r2SCAN run on W3SiN5 in No. 147 finished: cell volume per atom = 11 A^3/atom